Calculations on Li2KRbSe2 (space group P4mm) (biaxially strained by +3% in the (110) plane) with r2SCAN+D3(BJ) yield a calculated E_g of 2.88 eV.